ωB97M-V/SMD//B3LYP-D4 gives the fourth transition state in the aqueous cleavage of the Ta-O bond of TaO(OH)2-OTaO(OH)2 (a cluster model of Ta2O5) by H2SO4 (3 further explicit waters, etchant at 1 mol/L, its parts already together, a path on which the metal first binds the new group; at this point: Ta-O breaks) a Ta(central)–O(leaving) Wiberg index of 0.04, a charge of the central Ta in Knizia's intrinsic atomic orbital scheme of 2.05 e and an IAO-derived partial atomic charge on the O being displaced of -0.70 e.

RPBE on rescaled rev-vdW-DF2 geometries predicts that Ta-doped stepped Ir(211) (one dopant atom on the Ir site 2.2 Å below the surface) (remark: the same calculation in rev-vdW-DF2 missed its lab check on pure metals) has a Ta-for-Ir substitution energy vs. solid tantalum and iridium of -2.44 eV and a segregation energy relative to the equivalent site 4.6 Å below the surface (negative if this site is favored) of -0.48 eV.

BEEF-vdW on rescaled rev-vdW-DF2 geometries gives atomic P on the Al-terminated θ-CuAl2(001) surface (P areal density 1.4 nm⁻², minimum-energy site) (remark: the same calculation in rev-vdW-DF2 missed its lab check on pure metals) an E_ads(P) vs. PH₃(g) − 3/2 H₂(g) (exothermic if < 0) of -1.41 eV.

r²SCAN+rVV10 gives a free-standing (112) slab of tetragonal (P42/nmc) ZrO₂ with 8 cation layers (reference cell for hkl: 3.6 × 3.6 × 5.2 Å, O → NH substitutions per face: 3 per 37 Å²) (remark: not checked against measurements) a surface stress along the 5.08 Å cell edge (tensile positive) of -3.25 N/m, a τ⊥ (surface stress normal to the 5.08 Å cell edge, tension positive) of 7.26 N/m and a magnitude of the surface stress fxy (x along the 5.08 Å cell edge) of 0.03 N/m.

CCSD(T)//ωB97X-D3(BJ) predicts that the SbHCl⁻ + Cl dissociation channel of electron attachment to an isolated SbHCl₂ molecule (remark: not checked against measurements) has an Eth (thermochemical, 0 K) of 1.62 eV.

r²SCAN-D4//PBE0-D3(BJ) predicts that the gas-phase reaction MoH2Cp2 → MoCp2 + H2 (remark: not checked against measurements) has a ΔH_298K of reaction of 114.9 kJ mol⁻¹.

PBEsol ΔSCF on r²SCAN+rVV10 geometries gives a surface Rh atom (bonded to 9 Rh, and to Nb of the adsorbate; 0.1 Å above the adsorbate-free surface's top heavy atom) beside reacted NbCl5 (split into Cl4Nb (on Rh) and Cl (on Rh)) on Rh(111) (clean surface) (surface concentration Γ = 1.01 nm⁻²) (remark: its lab check passed, but had no case like this; other products may be lower) a Rh 3d5/2 binding energy (referenced to the Fermi level, calibrated to one measured line) of 307.26 eV and a Rh 3d5/2 binding energy shift relative to the substrate peak of 0.04 eV.

PBEsol on r²SCAN geometries gives a vacancy of Ta in amorphous Ta75Si25 (mean over sites) (remark: not checked against measurements; a learned potential made the glass; sites were chosen for an easy hop of the host's atom) a migration barrier for a neighbouring Ta atom jumping into the vacancy of 0.40 eV.

transition-state theory on r²SCAN+rVV10 gives the reaction [C4H9O3P]H* + Hf(OtBu)4 → [C4H9O3P]Hf(OtBu)3* + tBuOH (Hf(OtBu)4 = tetrakis(tert-butoxo)hafnium) at a full inhibitor layer of butylphosphonic acid (bound by BuPO3H2 + OH* → PC4H10O3* + H2O; 3.3 per nm²), less one molecule per cell, on a-HfO₂ slab with 6.7 surface OH per nm² (1.19 nm² surface unit cell, gas-phase pressure of 10 Pa) (remark: not checked against measurements; crowded by its periodic images; one patch of a glass that a learned potential made; other bonds change too; with estimated vibrations) a log10 of the site-normalised net rate (s⁻¹) at 150 °C, parallel reactions not considered of -1.3, a log10 of the site-normalised net rate (s⁻¹) at 250 °C, parallel reactions not considered of -2.2 and a log10 of the site-normalised net rate (s⁻¹) at 350 °C, parallel reactions not considered of -2.9.

r²SCAN+rVV10 on rescaled PBEsol geometries gives the (7 7 -1) facet of elemental silver (space group Fm-3m, cubic) (off-cut from (110), not reconstructed) (remark: not checked against measurements) a work function φ of 4.19 eV.

r²SCAN+rVV10 gives one Sn atom on free-standing monolayer h-BN with a single B vacancy whose 3 rim atoms are replaced by O (where it lands) (remark: this method missed its lab check) a normal distance to the central plane of the 2D layer of 2.55 Å.

RPBE//rev-vdW-DF2 predicts that atomic Co on the Co/Si-terminated CoSi₂(110) surface (surface cell area 1.21 nm²) (remark: not checked against measurements) has a mean formation energy per adsorbate at 0.8 per nm², against Co(s) of -1.26 eV, a mean formation energy per adsorbate at 2.5 per nm², against Co(s) of -1.22 eV, a mean formation energy per adsorbate at 4.9 per nm², against Co(s) of -1.09 eV and a mean formation energy per adsorbate at 23.9 per nm², against Co(s) of 0.16 eV.

r²SCAN+rVV10 gives the reaction SiH4(g) + Cl* → H* + SiH3Cl(g) (exchange with a surface group; the two bonds swap partners) at a surface Si atom on Cl-passivated Si(110) (1.25 nm² surface cell) (remark: includes the strain of a crowded layer) a zero-point vibrational contribution to the activation energy out of the adsorbed precursor state of 0.02 eV, a ZPE correction to the transition state energy, referenced to the separated reactants of 0.05 eV, a zero-point vibrational energy (ZPVE) correction to the adsorption energy of the reactant before it reacts of 0.03 eV and a zero-point vibrational contribution to the energy of reaction, from isolated reactants to isolated products of 0.03 eV.

r2SCAN predicts that an O atom (bonded to 3 Ga; to 1 In and 3 Ga without the defect; 3.71 Å from the defect) at an O vacancy holding one H (charge +1; as H on metal; the missing O was bonded to 3 Ga and 1 Zn; nearest metals Ga at 2.1 Å, Zn at 2.2 Å, Ga at 2.4 Å, Ga at 2.5 Å and Ga at 3.1 Å) in amorphous InGaZnO₄ with a low mass density of 5.53 g cm⁻³ (remark: not checked against measurements; a learned potential made the glass; the structure isn't a minimum in HSE06; without the cell's charged background, about 0.2 eV higher per unit of positive charge; with the core hole its sign may differ) has an initial-state O 1s binding energy relative to the average for oxygen in the defect-free film of -0.42 eV and a change in the atom's initial-state O 1s binding energy on introducing the defect of -0.57 eV.

binary-encounter-Bethe (BEB) theory on Hartree-Fock orbitals with an ωB97M-V threshold gives gaseous InCl2(OPh) (name: dichloro(phenoxo)indium) (remark: not checked against measurements) a maximum total electron ionization cross section σ_max of 22.6 Å² and an incident electron energy at maximum ionization cross section of 78 eV.

binary-encounter-Bethe (BEB) theory on Hartree-Fock orbitals with an ωB97M-V threshold gives gaseous Cu(acac) (name: (acetylacetonato)copper) (remark: not checked against measurements; its ionization threshold is unsure; Hartree-Fock's electronic state may differ from DFT's) a total electron-impact ionization cross section at 70 eV of 15.8 Å², a total electron-impact ionization cross section at 100 eV of 16.2 Å², a total electron-impact ionization cross section at 200 eV of 14.2 Å², a total electron-impact ionization cross section at 500 eV of 9.14 Å² and a total electron-impact ionization cross section at 1000 eV of 5.79 Å².